Computed values

We ran r2SCAN ΔSCF on r2SCAN+rVV10 geometries on a surface Al atom (bonded to 3 O, and to Cl of the adsorbate; 0.4 Å above the adsorbate-free surface's top heavy atom) beside reacted Si2Cl6 (split into Cl5Si2 (on Al and O) and Cl (on Al)) on bare α-Al2O3(0001) (coverage 0.73 per nm²) (remark: its lab check passed, but had no case like this; its calibration, in a metal, may not carry over; other products may be lower) and found that its Al 2p3/2 binding energy (referenced to the vacuum level of the adsorbate-free surface, calibrated to one measured line) is 79.32 eV.

We ran RPBE ΔSCF on r2SCAN+rVV10 geometries on a surface Al atom (bonded to 6 Ru and 3 Al, and to Ti of the adsorbate; 0.1 Å below the adsorbate-free surface's top heavy atom; one of 2 alike) beside reacted TiCl4 (split into Cl3Ti (on Al and Ru) and Cl (on Al and Ru)) on pristine RuAl(110) (coverage 1.00 × 10¹⁴ cm⁻²) (remark: its lab check passed, but had no case like this; its calibration, in a metal, may not carry over; other products may be lower) and found that its Al 2p3/2 XPS peak position on a Fermi-referenced binding-energy scale calibrated with one measured line is 71.96 eV.

We ran RPBE ΔSCF on r2SCAN+rVV10 geometries on a surface Al atom (bonded to 6 Ni and 4 Al, and to N of the adsorbate; level with the adsorbate-free surface's top heavy atom) beside intact adsorbed Co(CO)3(NO) on bare NiAl(110) (coverage 1.08 per nm²) (remark: its lab check passed, but had no case like this; its calibration, in a metal, may not carry over) and found that its Al 2p3/2 XPS peak position on a Fermi-referenced binding-energy scale calibrated with one measured line is 72.48 eV.

We ran PBEsol ΔSCF on r2SCAN+rVV10 geometries on a surface Al atom (bonded to 3 N, and to Cl of the adsorbate; 1.7 Å below the adsorbate-free surface's top heavy atom; one of 2 alike) beside intact adsorbed HfCl4 on AlN(0001) surface with three F atoms per four surface Al atoms (coverage 1.00 × 10¹⁴ cm⁻²) (remark: its lab check passed, but had no case like this; the slab has an unscreened polarization field; the slab's own field lowers the top's lines by roughly 0.55 eV against the substrate's; its calibration, in a metal, may not carry over; a bond of the surface opens) and found that its Al 2p3/2 binding energy (referenced to the vacuum level of the adsorbate-free surface, calibrated to one measured line) is 80.16 eV.

When an Al atom (in AlCl2; bonded to 2 Cl, and to 2 O of the surface) of the adsorbed product of the step O-H* + AlCl3 → O-AlCl2* + HCl on hydroxylated (0001) surface of wurtzite ZnO with 5.6 bridging OH groups per nm² (coverage 0.92 × 10¹⁴ cm⁻²) is calculated with HSE06 ΔSCF on r2SCAN+rVV10 geometries (remark: its lab check passed, but had no case like this; the slab has an unscreened polarization field; the slab's own field lowers the top's lines by roughly 0.2 eV against the substrate's; its calibration, in a metal, may not carry over; the product may have lower forms), the Al 2p3/2 binding energy (referenced to the vacuum level of the adsorbate-free surface, calibrated to one measured line) is 77.43 eV.

We ran PBEsol ΔSCF on r2SCAN+rVV10 geometries on a surface Al atom (bonded to 9 Al, and to O of the adsorbate; 0.1 Å above the adsorbate-free surface's top heavy atom; one of 3 alike) beside adsorbed atomic O on bare Al(111) (coverage 0.91 per nm²) (remark: its lab check passed, but had no case like this) and found that its Al 2p3/2 XPS peak position on a Fermi-referenced binding-energy scale calibrated with one measured line is 73.12 eV and its Al 2p3/2 BE shift from the substrate signal is 0.48 eV.